Calculated properties

When NiO2Zn (R-3m, #166) is calculated with r2SCAN+U, the electrons per atom (filled shells, Zn 3d) is 9.9, the band centre from the valence band top (filled shells, Zn 3d) is -4.98 eV, the electrons per atom (filled shells, Ni 3d) is 8.2, the band centre from the valence band top (filled shells, Ni 3d) is -2.89 eV, the electrons per atom (filled shells, O 2p) is 5.3 and the band centre from the valence band top (filled shells, O 2p) is -3.31 eV.
When NiGa2GeO6 (C2/c) is calculated with r2SCAN+U, the electrons per atom (filled shells, Ge 4s) is 0.6, the band centre from the valence band top (filled shells, Ge 4s) is -8.14 eV, the electrons per atom (filled shells, Ge 4p) is 0.9, the band centre from the valence band top (filled shells, Ge 4p) is -5.15 eV, the electrons per atom (filled shells, O 2p) is 5.0 and the band centre from the valence band top (filled shells, O 2p) is -3.19 eV.
When MgO6Pb2Pu (P21/c, #14) is calculated with r2SCAN+U, the electrons per atom (filled shells, Pu 5f) is 4.7, the band centre from the valence band top (filled shells, Pu 5f) is -2.28 eV, the electrons per atom (filled shells, O 2p) is 4.8 and the band centre from the valence band top (filled shells, O 2p) is -2.74 eV.
When Ir6GaAl5 (Cmmm) is calculated with r2SCAN, the electrons per atom (filled shells, Al 3p) is 2.1 and the band centre from the Fermi level (filled shells, Al 3p) is -5.82 eV.